Computed values

compound & symmetry & case & functional & lattice constant a [Å] & lattice constant c [Å] & mean distance from the doped site to its 4 nearest neighbours [Å] & change in volume per atom [%] \\
\hline
rhombohedral Cd2SSe & R3m, #160 & arsenic substituting for sulfur, -3% biaxial strain in the (0001) plane (cubic {111}), 25% As substitution & PBEsol & 4.086 & 21.48 & 2.545 & 1.084 \\